Compound & Symmetry & Case & Functional & Conduction band minimum below the vacuum level [eV] \\
\hline
ordered Cd0.8Hg0.2Se0.2Te0.8 (010) surface & Imm2 & film 11.4 angstroms in thickness & optB88-vdW & 4.5 \\
Al2Cs2P2S (010) surface & C2/m & film 9.9 angstroms in thickness & HISS+SOC & 1.7 \\
HfSSe & Cm & sheet, 1 layer & vdW-DF3-opt2 & 5.2 \\
CoBaTe2O8 (100) surface & C2/m & film 8.5 angstroms in thickness & HSE06 & 4.7 \\